First-principles data

PET-MAD (a learned potential) gives a (21-30) grain boundary in ruthenium containing a monovacancy at its compressed site a segregation energy per defect of -1.92 eV, a boundary energy of 1.68 J/m² and an excess volume of 0.289 Å.

PET-MAD (a learned potential, grain ang: 18, relaxed ang: 13) predicts that a Σ3 (110) twist grain boundary in Mo with substitutional S at the tight site has a segregation energy per defect of -0.823 eV and an excess volume of 0.669 Å.

r²SCAN predicts that the Mo Σ5(310) grain boundary with C at interstitial site 1 has a segregation energy per defect of -2.49 eV, a boundary energy of -0.699 J/m², an excess volume of 0.434 Å and a specific resistance of 1.695 fΩ m².

r²SCAN predicts that a (11-22) Ru grain boundary containing one C atom in each of interstitial voids 2 and 3 has a segregation energy per defect of -0.969 eV, a boundary energy of -0.525 J/m², an excess volume of 0.420 Å and a specific resistance of 0.6116 fΩ m².

PET-MAD (a learned potential) predicts that a Σ13(320) grain boundary in Cu with S for its roomy atom and S for its tight atom, in a 2-fold cell has a segregation energy per defect of -0.287 eV and an excess volume of 0.943 Å.

PET-MAD (a learned potential) gives a Σ5(210) Cu grain boundary with O at interstitial sites 1 and 2 and S at the tight substitutional site a segregation energy per defect of -0.938 eV, a boundary energy of -2.19 J/m² and an excess volume of 3.39 Å.

LDA (VASP, on a learned potential's structure, mesh ang: 40) predicts that a (11-22) grain boundary in Ru with S at interstitial site 1 and a vacancy at the compressed site has a segregation energy per defect of -1.62 eV and a boundary energy of 0.757 J/m².

r²SCAN predicts that a Σ = 3 (111) boundary in molybdenum with the atom at its crowded site removed has a segregation energy per defect of -3.12 eV, a boundary energy of 1.98 J/m², an excess volume of 0.307 Å and a specific resistance of 0.7794 fΩ m².